Simulation summary

At the r2SCAN+rVV10 + transition-state theory with a kT/h prefactor level, near-interfacial V_O in an amorphous SiO2/InGaZnO4 bilayer, both layers amorphous (5.9 Å into the amorphous SiO2 from interface 2, total charge 0, reaction: Si-Si + H2 → Si-H + H-Si) (remark: one path at one site in one model; may include a change elsewhere in the stack; not checked against measurements) shows a log10 of the ZPE-corrected forward rate constant in s⁻¹ at 125 °C of -19.2, a log10 of the ZPE-corrected forward rate constant in s⁻¹ at 400 °C of -5.9, a log10 kr (s⁻¹, ZPE-corrected, T = 125 °C) of -11.5 and a log10 kr (s⁻¹, ZPE-corrected, T = 400 °C) of -1.3.
At the LC-ωPBE + transition-state theory with a kT/h prefactor level, Si dangling bond with two Si and one O back bonds near the Si(001)/SiO2 interface (1.2 Å into the Si from interface 1, total charge 0, reaction: Si• + HF → Si-F + H) (remark: one path at one site in one model; the released atom ends up bonded, not free; not checked against measurements) shows a log10 of the ZPE-corrected forward rate constant in s⁻¹ at 125 °C of 1.1, a log10 of the ZPE-corrected forward rate constant in s⁻¹ at 400 °C of 6.1, a log10 kr (s⁻¹, ZPE-corrected, T = 125 °C) of -12.9 and a log10 kr (s⁻¹, ZPE-corrected, T = 400 °C) of -2.1.
At the LC-ωPBE + transition-state theory with a kT/h prefactor level, a C₃-back-bonded Si dangling bond near the polar-face interfaces of nitrided SiO2 with 4H-SiC (0.7 Å into the 4H-SiC from interface 1, the Si face, (0001), of 4H-SiC against nitrided SiO2, total charge 0, reaction: Si• + H2 → Si-H + H) (remark: one path at one site in one model; the same calculation in HSE06 missed its lab check) shows a log10 of the ZPE-corrected forward rate constant in s⁻¹ at 125 °C of 6.9 and a log10 of the ZPE-corrected forward rate constant in s⁻¹ at 400 °C of 9.6.
According to HSE06 + transition-state theory with a kT/h prefactor, a Ga dangling-bond centre with two As and one O neighbours near the interface of Al2O3 and cation-terminated In0.5Ga0.5As(001) (0.5 Å into the In0.5Ga0.5As from interface 1, the upper cation-terminated (001) face of In0.5Ga0.5As against Al2O3, total charge 0, reaction: Ga• + H2 → Ga-H + H) (remark: one path at one site in one model; the released atom ends up bonded, not free; not checked against measurements) has a log10 of the ZPE-corrected forward rate constant in s⁻¹ at 125 °C of 2.0 and a log10 of the ZPE-corrected forward rate constant in s⁻¹ at 400 °C of 6.7.
At the LC-ωPBE + transition-state theory with a kT/h prefactor level, a dangling bond of O3≡Si• type near the SiO2/Si0.75Ge0.25(001) interface (Si0.75Ge0.25 strained to Si) (3.6 Å into the amorphous SiO2 from interface 2, total charge 0, reaction: Si• + HF → Si-F + H) (remark: one path at one site in one model; the released atom ends up bonded, not free; not checked against measurements) shows a log10 of the ZPE-corrected forward rate constant in s⁻¹ at 125 °C of 1.6 and a log10 of the ZPE-corrected forward rate constant in s⁻¹ at 400 °C of 6.4.
According to HSE06 + transition-state theory with a kT/h prefactor, a regular Si-O bond near the interface of HfO2/SiO2 on Si(001) (1.7 Å into the amorphous SiO2 from interface 1, the upper (001) face of Si against SiO2, total charge 0, reaction: among the atoms of Si-O + H2O, a step that breaks Hf-O and O-H and forms O-H and Si-O) (remark: one path at one site in one model; a more direct path may be much lower; an end point may not be fully relaxed; not checked against measurements) has a log10 of the ZPE-corrected forward rate constant in s⁻¹ at 125 °C of -24.2, a log10 of the ZPE-corrected forward rate constant in s⁻¹ at 400 °C of -8.8, a log10 kr (s⁻¹, ZPE-corrected, T = 125 °C) of 6.1 and a log10 kr (s⁻¹, ZPE-corrected, T = 400 °C) of 9.1.
At the RPBE + transition-state theory with a kT/h prefactor level, host Al-O bond close to the interface of an amorphous Al2O3 film on amorphous In3GaZn2O8 (2.8 Å into the amorphous Al2O3 from interface 2, total charge 0, reaction: Al-O + H2 → Al-H + H-O) (remark: one path at one site in one model; not checked against measurements) shows a log10 of the ZPE-corrected forward rate constant in s⁻¹ at 125 °C of 3.4 and a log10 of the ZPE-corrected forward rate constant in s⁻¹ at 400 °C of 7.5.
At the r2SCAN + transition-state theory with a kT/h prefactor level, a regular Al-O bond near the interface of amorphous Al2O3 on amorphous InGaZnO4 (0.3 Å into the amorphous InGaZnO4 from interface 1, total charge 0, reaction: among the atoms of Al-O + HF, a step that breaks In-O, In-O, In-O, In-O, In-O, O-Al and O-H and forms In-F, In-O, In-O, In-O, In-O, O-Al and O-H) (remark: one path at one site in one model; a more direct path may be much lower; may include a change elsewhere in the stack; not checked against measurements) shows a log10 of the ZPE-corrected forward rate constant in s⁻¹ at 125 °C of -8.9, a log10 of the ZPE-corrected forward rate constant in s⁻¹ at 400 °C of 0.2, a log10 kr (s⁻¹, ZPE-corrected, T = 125 °C) of -6.5 and a log10 kr (s⁻¹, ZPE-corrected, T = 400 °C) of 1.7.